First-principles data

compound	method	Mo Hirshfeld charge (first reactant) [e]	d(Si–Si) of the reacting bond in the second reactant [Å]	MBO(Si–Si) for the reacting bond in the second reactant	partial atomic charge (Hirshfeld) on the reacting silicon of the second reactant [e]
gas-phase reaction of MoI4 with Si2H6 giving the oxidative-addition product Mo(SiH3)2I4	ωB97X-D3(BJ)	0.34	2.33	0.95	0.2